First-principles data

rutile GeO2 (P42/mnm), vacancy of Ge, charge -3, spin 1/2, about C1 symmetry, nucleus: Ge with 6 O at 1.76 to 1.98 Å, 4.33 Å from the atom with the most spin | PBEsol on HSE06 geometries | nuclear quadrupole coupling constant CQ of ⁷³Ge 23.2 MHz | local spin population from Voronoi analysis -0.001 electrons
alpha-quartz silica, pair made of Ge at the Si position and an O interstitial (Ge_Si–O_i), charge +1, spin 1/2, about C1 symmetry, nucleus: Ge with 4 O at 1.69 to 1.93 Å, part of the defect, 1.93 Å from the atom with the most spin | HSE06 | nuclear quadrupole coupling constant CQ of ⁷³Ge -91.6 MHz | EFG asymmetry parameter η 0.18 | local spin population from Voronoi analysis -0.002 electrons | s-projected spin magnetization within the atom's PAW sphere -0.001 electrons | Np↑ − Np↓ in the atom's PAW sphere -0.003 electrons
α-alumina, pair made of Ge at the Al position and the O vacancy (Ge_Al–V_O), charge 0, spin 1/2, about C1 symmetry, nucleus: Ge with 3 O at 1.95 to 2.20 Å, part of the defect and with the most spin | r²SCAN on HSE06 geometries | nuclear quadrupole coupling constant CQ of ⁷³Ge 55.9 MHz | local spin population from Voronoi analysis 0.254 electrons